Calculated properties

gaseous Nb(CF3)Cl4, name: tetrachloro(trifluoromethyl)niobium | G0W0@ωB97X-D3(BJ)//ωB97X-D3(BJ) (remark: not checked against measurements) | BE of occupied level 13 (levels counted from the highest, degeneracies grouped): 16.8 eV | BE of occupied level 14 (levels counted from the highest, degeneracies grouped): 19.2 eV | BE of occupied level 15 (levels counted from the highest, degeneracies grouped): 20.0 eV | BE of occupied level 16 (levels counted from the highest, degeneracies grouped): 23.2 eV | BE of occupied level 17 (levels counted from the highest, degeneracies grouped): 25.2 eV | BE of occupied level 18 (levels counted from the highest, degeneracies grouped): 25.7 eV